According to r2SCAN, AlInCu2S4 [I-42m] has a ∂Eg/∂p of 50.4 meV/GPa, a calculated hydrostatic deformation potential of the gap (dE_g/dlnV) of -4.11 eV, a calculated slope of the minimum direct gap vs. ln(V/V0) of -4.11 eV and a bulk modulus of 81.5 GPa. At the r2SCAN+rVV10 level, C10H9ClN2O [P-1] shows a ∂Eg/∂p of -136 meV/GPa, a calculated hydrostatic deformation potential of the gap (dE_g/dlnV) of 1.64 eV, a calculated slope of the minimum direct gap vs. ln(V/V0) of 1.58 eV and a bulk modulus of 12.1 GPa. According to r2SCAN, CuP3O8 [C2/m] has a ∂Eg/∂p of -127 meV/GPa, a calculated hydrostatic deformation potential of the gap (dE_g/dlnV) of 2.69 eV, a calculated slope of the minimum direct gap vs. ln(V/V0) of 2.59 eV and a bulk modulus of 21.1 GPa. At the r2SCAN+rVV10 level, BaGeP2 [C2/c] shows a ∂Eg/∂p of -22.7 meV/GPa, a calculated hydrostatic deformation potential of the gap (dE_g/dlnV) of 1.25 eV, a calculated slope of the minimum direct gap vs. ln(V/V0) of 1.14 eV and a bulk modulus of 54.9 GPa. According to r2SCAN+rVV10, CuLaBaSe3 [Cmcm] has a ∂Eg/∂p of -20.3 meV/GPa, a calculated hydrostatic deformation potential of the gap (dE_g/dlnV) of 0.94 eV, a calculated slope of the minimum direct gap vs. ln(V/V0) of -0.16 eV and a bulk modulus of 46.5 GPa. According to r2SCAN+rVV10, Sr2SnTe3 [Immm] has a ∂Eg/∂p of -29.1 meV/GPa, a calculated hydrostatic deformation potential of the gap (dE_g/dlnV) of 1.14 eV, a calculated slope of the minimum direct gap vs. ln(V/V0) of 0.73 eV and a bulk modulus of 39.2 GPa. At the r2SCAN level, SnZnTeO6 [P321] shows a ∂Eg/∂p of 32.9 meV/GPa, a calculated hydrostatic deformation potential of the gap (dE_g/dlnV) of -5.16 eV, a calculated slope of the minimum direct gap vs. ln(V/V0) of -5.16 eV and a bulk modulus of 157 GPa. According to r2SCAN+rVV10, barium tartrate (C4H4BaO6) [P2_12_12_1] has a ∂Eg/∂p of -11.2 meV/GPa, a calculated hydrostatic deformation potential of the gap (dE_g/dlnV) of 0.47 eV, a calculated slope of the minimum direct gap vs. ln(V/V0) of 0.64 eV and a bulk modulus of 41.9 GPa. According to r2SCAN+U, Fe3O5B [P2/m] has a ∂Eg/∂p of -9.6 meV/GPa, a calculated hydrostatic deformation potential of the gap (dE_g/dlnV) of 1.65 eV, a calculated slope of the minimum direct gap vs. ln(V/V0) of 1.65 eV, a log-log slope of magnetic moment versus volume of 0.10 and a bulk modulus of 173 GPa. According to r2SCAN+rVV10, beta-rhenium tetrachloride has a ∂Eg/∂p of -60.6 meV/GPa, a calculated hydrostatic deformation potential of the gap (dE_g/dlnV) of 0.94 eV, a calculated slope of the minimum direct gap vs. ln(V/V0) of 0.59 eV, a log-log slope of magnetic moment versus volume of 0.21 and a bulk modulus of 15.5 GPa. According to r2SCAN+U, CrEuGeO5 [Pbam] has a ∂Eg/∂p of 4.2 meV/GPa, a calculated hydrostatic deformation potential of the gap (dE_g/dlnV) of -0.75 eV, a calculated slope of the minimum direct gap vs. ln(V/V0) of -0.71 eV, a log-log slope of magnetic moment versus volume of 0.14 and a bulk modulus of 178 GPa. At the r2SCAN level, RuInCa2O6 [C2/m] shows a ∂Eg/∂p of 4.0 meV/GPa, a calculated hydrostatic deformation potential of the gap (dE_g/dlnV) of -0.66 eV, a calculated slope of the minimum direct gap vs. ln(V/V0) of -0.52 eV, a log-log slope of magnetic moment versus volume of 0.10 and a bulk modulus of 164 GPa. At the r2SCAN+rVV10 level, AcNO5H2 [P2_1] shows a ∂Eg/∂p of -121 meV/GPa, a calculated hydrostatic deformation potential of the gap (dE_g/dlnV) of 4.21 eV, a calculated slope of the minimum direct gap vs. ln(V/V0) of 4.51 eV and a bulk modulus of 34.9 GPa. At the r2SCAN+rVV10 level, CdHgTe2 [P3m1] shows a ∂Eg/∂p of 56.6 meV/GPa, a calculated hydrostatic deformation potential of the gap (dE_g/dlnV) of -2.41 eV, a calculated slope of the minimum direct gap vs. ln(V/V0) of -2.41 eV and a bulk modulus of 42.6 GPa. At the r2SCAN level, K2Dy4Cu4S9 [C2/m] (remark: 4f levels left out) shows a ∂Eg/∂p of -39.3 meV/GPa, a calculated hydrostatic deformation potential of the gap (dE_g/dlnV) of 2.40 eV, a calculated slope of the minimum direct gap vs. ln(V/V0) of 2.05 eV and a bulk modulus of 61.0 GPa. At the r2SCAN+rVV10 level, C2H6MnO6P2 [P-1] shows a ∂Eg/∂p of -42.5 meV/GPa, a calculated hydrostatic deformation potential of the gap (dE_g/dlnV) of 2.39 eV, a calculated slope of the minimum direct gap vs. ln(V/V0) of 0.88 eV, a log-log slope of magnetic moment versus volume of 0.00 and a bulk modulus of 56.1 GPa. According to r2SCAN, potassium difluorophosphate (KPO2F2) [Pnma] has a ∂Eg/∂p of 156 meV/GPa, a calculated hydrostatic deformation potential of the gap (dE_g/dlnV) of -2.68 eV, a calculated slope of the minimum direct gap vs. ln(V/V0) of -2.45 eV and a bulk modulus of 17.2 GPa. At the r2SCAN+U level, VBa2O4 [I4/mmm] shows a ∂Eg/∂p of -28.8 meV/GPa, a calculated hydrostatic deformation potential of the gap (dE_g/dlnV) of 2.90 eV, a calculated slope of the minimum direct gap vs. ln(V/V0) of 2.39 eV, a log-log slope of magnetic moment versus volume of 0.52 and a bulk modulus of 101 GPa. At the r2SCAN level, Ba2RuO5 [I4mm] shows a ∂Eg/∂p of -7.9 meV/GPa, a calculated hydrostatic deformation potential of the gap (dE_g/dlnV) of 0.42 eV, a calculated slope of the minimum direct gap vs. ln(V/V0) of -0.02 eV and a bulk modulus of 53.2 GPa. According to r2SCAN, KCd(CO3)F [P-6c2] has a ∂Eg/∂p of 19.7 meV/GPa, a calculated hydrostatic deformation potential of the gap (dE_g/dlnV) of -0.99 eV, a calculated slope of the minimum direct gap vs. ln(V/V0) of -0.79 eV and a bulk modulus of 50.4 GPa. At the r2SCAN level, Li2B6O9F2 [Cc] shows a ∂Eg/∂p of 95.6 meV/GPa, a calculated hydrostatic deformation potential of the gap (dE_g/dlnV) of -3.05 eV, a calculated slope of the minimum direct gap vs. ln(V/V0) of -3.36 eV and a bulk modulus of 31.9 GPa. According to r2SCAN, W2Y2O9 [P2_1/c] has a ∂Eg/∂p of 15.4 meV/GPa, a calculated hydrostatic deformation potential of the gap (dE_g/dlnV) of -2.10 eV, a calculated slope of the minimum direct gap vs. ln(V/V0) of -2.15 eV and a bulk modulus of 136 GPa. At the r2SCAN level, Ba2HoRuO6 [Fm-3m] (remark: 4f levels left out; 4f moments left out) shows a ∂Eg/∂p of -9.2 meV/GPa, a calculated hydrostatic deformation potential of the gap (dE_g/dlnV) of 1.41 eV, a calculated slope of the minimum direct gap vs. ln(V/V0) of 1.22 eV, a log-log slope of magnetic moment versus volume of 0.16 and a bulk modulus of 153 GPa. At the r2SCAN+rVV10 level, La2SrTe4 [Cmcm] shows a ∂Eg/∂p of -64.2 meV/GPa, a calculated hydrostatic deformation potential of the gap (dE_g/dlnV) of 2.60 eV, a calculated slope of the minimum direct gap vs. ln(V/V0) of 2.36 eV and a bulk modulus of 40.5 GPa. At the r2SCAN level, Mo2FeSe4 [P-1] shows a ∂Eg/∂p of -25.6 meV/GPa, a calculated hydrostatic deformation potential of the gap (dE_g/dlnV) of 1.29 eV, a calculated slope of the minimum direct gap vs. ln(V/V0) of 1.29 eV and a bulk modulus of 50.4 GPa. According to r2SCAN, Dy2TiO5 [Pnma] (remark: 4f levels left out) has a ∂Eg/∂p of 10.5 meV/GPa, a calculated hydrostatic deformation potential of the gap (dE_g/dlnV) of -1.58 eV, a calculated slope of the minimum direct gap vs. ln(V/V0) of -1.45 eV and a bulk modulus of 151 GPa. At the r2SCAN level, FeBa3N3 [P6_3/m] shows a ∂Eg/∂p of 73.0 meV/GPa, a calculated hydrostatic deformation potential of the gap (dE_g/dlnV) of -2.43 eV, a calculated slope of the minimum direct gap vs. ln(V/V0) of -1.58 eV, a log-log slope of magnetic moment versus volume of 0.15 and a bulk modulus of 33.3 GPa. At the r2SCAN+rVV10 level, tantalum oxytrifluoride (TaOF3) [Cmcm] shows a ∂Eg/∂p of -4.7 meV/GPa, a calculated hydrostatic deformation potential of the gap (dE_g/dlnV) of 0.20 eV, a calculated slope of the minimum direct gap vs. ln(V/V0) of 0.20 eV and a bulk modulus of 43.2 GPa. At the r2SCAN level, CaBaGe [Pnma] shows a ∂Eg/∂p of -45.1 meV/GPa, a calculated hydrostatic deformation potential of the gap (dE_g/dlnV) of 1.46 eV, a calculated slope of the minimum direct gap vs. ln(V/V0) of 1.46 eV and a bulk modulus of 32.3 GPa. According to r2SCAN+rVV10, Cs2HgI4 [P21/m] has a ∂Eg/∂p of -198 meV/GPa, a calculated hydrostatic deformation potential of the gap (dE_g/dlnV) of 2.08 eV, a calculated slope of the minimum direct gap vs. ln(V/V0) of 2.08 eV and a bulk modulus of 10.5 GPa. According to r2SCAN+rVV10, BiAuBa2 [Fm-3m] has a ∂Eg/∂p of -23.1 meV/GPa, a calculated hydrostatic deformation potential of the gap (dE_g/dlnV) of 0.81 eV, a calculated slope of the minimum direct gap vs. ln(V/V0) of 0.67 eV and a bulk modulus of 35.0 GPa. According to r2SCAN, Ag5AsO4Se [P4/nmm] has a ∂Eg/∂p of -15.1 meV/GPa, a calculated hydrostatic deformation potential of the gap (dE_g/dlnV) of 0.97 eV, a calculated slope of the minimum direct gap vs. ln(V/V0) of -0.08 eV and a bulk modulus of 64.3 GPa.